Simulation summary

- amorphous InGaZnO4, In atom (with a share of the trapped electrons; neighbours O at 2.07, 2.19, 2.33 and 2.43 Å; nearest metal In at 2.92 Å; 2.65 Å from the defect) at interstitial H (charge -1; as a hydroxyl; nearest metals Zn at 2.4 Å, Ga at 2.6 Å, In at 2.6 Å, In at 2.9 Å and Zn at 3.2 Å): HSE06 ΔSCF on r²SCAN geometries (remark: not checked against measurements; a learned potential made the glass; it may ionize in a larger cell; metals trap two of the electrons, and in HSE06 such forms are almost never as stable as charge +1; includes a lasting rearrangement of the glass; without the cell's charged background, about 0.2 eV higher per unit of positive charge) core-level In 3d binding-energy shift (relative to its element's mean in the defect-free film) -0.68 eV
- stack of orthorhombic Hf0.5Zr0.5O2 between TiN(111) electrodes with 5.6 more O per nm², at interface 2: r2SCAN (remark: one small model of the interface) areal density of Ti-O bonds from electrode to oxide 37.0 per nm², mean length of Ti-O bonds from electrode to oxide 2.18 Å